DFT-r2SCAN run on TiBr2 (#225) finished: lowest optical phonon at the zone centre (negative if imaginary) = 139.5 cm⁻¹
DFT-PBEsol run on TiRe (Pm-3m) finished: density of states within about 0.4 eV of the Fermi level = 0.874 states/eV per atom, shear modulus (Hill average) = 88.21 GPa, Young's modulus (Hill average) = 236.8 GPa, elastic constant C11 = 394.5 GPa, elastic constant C12 = 177.9 GPa, elastic constant C44 = 76.89 GPa
RPBE+SOC run on ZnAl (#227) finished: mean Fermi velocity = 13.10 10⁵ m/s
GW (G0W0@PBE) run on LiZnP (#216), -2.25% axial strain along [111] at fixed cross-section finished: calculated smallest direct gap = 2.435 eV